Simulation summary

the decomposition of adsorbed RuO(acac) to adsorbed Ru(acac) and an adsorbed O atom on Ru(0001) (acac: acetylacetonate) was studied in rev-vdW-DF2, where its TS Ru···O distance (bond cleavage) equals 2.54 Å, its imaginary frequency of the transition state (magnitude, rigid slab) equals 187 1/cm, its net Bader charge on the adsorbate in the activated complex equals -0.82 e and its change in forward activation energy on including zero-point energy equals 0.02 eV.